HSE06 hybrid DFT predicts that MoAsF (#160) (+2.25% uniaxial strain along [1-100]) has a computed lowest direct band-gap energy E_dir of 2.143 eV.
r2SCAN+rVV10 gives Ni3Zn (#221) a magnetic moment per atom of 0.37 μB per atom.
DFT (PBEsol) predicts that anhydrite (CaSO4) (Cmcm) (+0.8% uniaxial strain along [100]) has an effective mass of electrons of 0.52 m_0.
MACE-MPA-0 (machine-learned potential) gives CdCuCl4 (#82) a lowest zone-center optical phonon frequency (negative if imaginary) of 59.79 cm^-1.
CHGNet 0.3.0 (machine-learned potential) predicts that HfGeO4 (I41/a) (+6.75% shear strain between [100] and [001]) has a strain energy of 8.018 meV per atom and a shear stress of 3.477 GPa.
MACE-MPA-0 (machine-learned potential) predicts that HfTi3Si4 (Pm) (+2% biaxial strain in the (001) plane) has a strain energy of 9.255 meV per atom and a mean in-plane normal stress in the tension-positive convention of 4.751 GPa.
DFT (PBEsol) predicts that HfAuSiP (#129) has a formation energy of -0.51 eV per atom.
PBE+D3(BJ) gives ScSb3SeTe5 (Cm) a volume per atom of 29.2 Å³/atom.
r2SCAN meta-GGA gives GeSn2 (#164) a density of electronic states g(E) within roughly 0.2 eV on either side of the Fermi level of 0.060 states/eV per atom.
r2SCAN meta-GGA predicts that Mg5Zn2Se7 (#71) (remark: doubtful) has a hole effective mass (harmonic mean over directions) of 0.529 m_0.
DFT (PBEsol) predicts that RuAs2 (Pnnm) (on the lattice of FeAs2) has a mean nearest-neighbor separation of 2.331 angstrom and a mean distance between the ruthenium site and the 6 closest atoms of 2.368 angstrom.
DFT (PBEsol) gives TlNaH2O2 (#6) an effective mass of electrons of 0.59 m_0.